Calculated properties

[r2SCAN+rVV10] gaseous N,N'-diisopropylacetamidine (HiPr-amd), C atom (bonded to 2 N and C), in the isolated-molecule limit: d_min(C–N) = 1.28 Å, largest bonded C–N distance = 1.37 Å, interatomic distance between bonded C atoms = 1.51 Å